Crystal; Symmetry; System; Functional; Remark; Result
gas-phase ion-pair formation e⁻ + TaCl4(NMe2) → TaCl4⁻ + NMe2⁺ (rearranged) + e⁻; -; -; r2SCAN-D4//ωB97X-D3(BJ); "not checked against measurements; a ground state's spin is unsure"; reaction threshold energy from thermochemistry at 0 K 7.43 eV
the reaction Co(acac)2* → Co(CH3C(O)CHC(CH2)O)(acac)* + H* on Co/Si-terminated CoSi(100) precovered with 3.8 I per nm²; -; 1.56 nm² cell, acac: acetylacetonate; rev-vdW-DF2; "the barrier may be too high, as the path starts above the reactants' lowest state; the search may have missed a lower arrangement of the layer"; "C-H separation at the saddle point for the dissociating bond 1.66 Å; transition-state imaginary-mode wavenumber with immobile slab atoms, sign dropped 1093 1/cm; net adsorbate charge at the transition state from Bader analysis -1.00 e; zero-point energy contribution to the forward activation barrier -0.21 eV"
Al(CH3CH(CH2)CH3)(dmap) adsorbed on Al/Cu-terminated η2-CuAl(001) (axes b < c < a); -; dmap: 1-dimethylamino-2-propoxide; rev-vdW-DF2; this method missed its lab check; formation energy with Al(s), CH4(g), H2O(g), NH3(g) and H2(g) as reference species 3.80 eV
monoclinic ZrO2; P21/c, No. 14; point defect Pb(Zr), charge -1, spin 1/2, about C1 symmetry, nucleus: Zr with 7 O at 2.00 to 2.28 Å, 3.95 Å from the atom with the most spin; PBEsol on HSE06 geometries; "this charge is never the stable one; the isotropic part is numerically unsure by about 3 MHz; the isotropic part lacks core polarization"; ⁹¹Zr Fermi contact term A_iso -2.62 MHz